Calculated properties

With DFT (r2SCAN), we obtain for NbN (niobium nitride) (Fm-3m, cubic) (isotropic in-plane tensile strain, (110) orientation, out-of-plane lattice spacing optimized) (remark: in r2SCAN the structure is unstable, or nearly so, even before it's strained) a small-strain biaxial modulus of 477 GPa.